Computed values

## CuAu-I ordered InGaAs2 (P-4m2), As on In's site, an ordered alloy, in its lowest form at each charge
r²SCAN results
remark: not checked against measurements
ΔV$_{rel}$ (q = +2, E$_{F}$ = E$_{V}$): -1.6 Å^3
V$_{rel}$ (q = +2, E$_{F}$ = CBM): 29.2 Å^3
gradient of formation energy against tensile biaxial strain, (001) plane, charge +2, p-type limit (E$_{F}$ at VBM): -78 meV/%
sensitivity of the formation energy to tensile strain along [100] of the tetragonal unit cell with transverse directions stress-free, charge state +2, E$_{F}$ = VBM: -38 meV/%

## MoO$_{2}$Cl$_{2}$ on an initially clean (100) surface of Si$_{0.5}$Ge$_{0.5}$ with tilted (buckled) dimers in a p(2×2) arrangement, coverage 0.82 per nm², intact
HSE06-D3//r2SCAN+rVV10 results
remark: the same calculation in r2SCAN+rVV10 missed its lab check; one random arrangement of the alloy; at best metastable, as a reacted form is lower in r2SCAN+rVV10
adsorbate binding energy E$_{b}$ (more negative = stronger binding): -2.36 eV

## monoclinic gallium(III) oxide, Sb-for-Ga substitution, octahedral Ga site, charge +2
r²SCAN results
d(Sb–O) for the 3 closest O atoms: 1.97 angstrom
Sb–O stretching force constant for the 3 nearest O neighbors: 13.5 eV/Å²
distance between Sb and its 4th closest O neighbour: 2.00 angstrom
Sb–O stretching force constant for the 4th nearest O atom: 10.8 eV/Å²
distance from Sb to each of its 5th through 6th closest O neighbors: 2.02 angstrom
radial spring constant between antimony and the 5th to 6th closest oxygen atoms: 8.9 eV/Å²

## wurtzite Al0.75Sc0.25N with Zr on 12.5% of the cation sites and compensating vacancies on 4.17% of the cation sites, stress-free, one quasi-random Al28Sc12Zr6N48 cell
LDA results
remark: not checked against measurements
unit-cell parameter a: 3.321 angstrom
cell parameter c: 4.759 angstrom

## the gas-phase dissociative ionization e⁻ + CH2FCH2F → CH2FCHF⁺ + H + 2 e⁻, parent molecule: 1,2-difluoroethane
r2SCAN-D4//ωB97X-D3(BJ) results
thermochemical onset at 0 K: 12.51 eV

## In$_{4}$AsP$_{3}$ (P$\bar{4}$3m), interstitial H, an ordered alloy
r2SCAN+rVV10 results
QTAIM charge of the H atom with the defect in the +1 charge state: -0.56 e
QTAIM charge of the H atom with the defect in the -1 charge state: -0.56 e

## clean monoclinic HfO$_{2}$($\bar{1}$11) slab, surface O atom (bonded to 2 Hf, and to Al of the adsorbate; level with the adsorbate-free surface's top heavy atom) beside intact adsorbed AlEt3, coverage 0.76 per nm²
r2SCAN ΔSCF on r2SCAN+rVV10 geometries results
remark: its lab check passed, but had no case like this
BE(O 1s) relative to E$_{vac}$ of the surface prior to adsorption (single-line experimental calibration): 535.15 eV
O 1s CLS relative to the substrate component: -0.34 eV
initial-state contribution to the O 1s core-level shift relative to the substrate peak: -0.75 eV
final-state (screening) contribution to the O 1s binding energy shift from the substrate line: 0.41 eV

## HfZrO$_{4}$ (HZO) (P2$_{1}$), Ti-for-Hf substitution, an ordered alloy, with the pure elements as reservoirs
r2SCAN with HSE06 band edges results
remark: not checked against measurements
formation energy for E$_{F}$ in the middle of the band gap: 1.89 eV
thermodynamically stable charge state at E$_{F}$ = E$_{VBM}$ + E$_{g}$/2: 0.00 e